First-principles data

WC predicts that monoclinic intermetallic CuAgIn (Cc) (remark: doubtful: the cell and its end members may not have kept one structure) has an energy of mixing ΔE_mix (reference states: Ag2In and Cu2In, both in space group C2/c) of 17.12 meV per atom.
r²SCAN+rVV10 predicts that triclinic intermetallic Cu3AgIn2 (P1) (remark: doubtful: the cell and its end members may not have kept one structure) has an energy of mixing ΔE_mix (reference states: Ag2In and Cu2In, both in space group C2/c) of 1.375 meV per atom.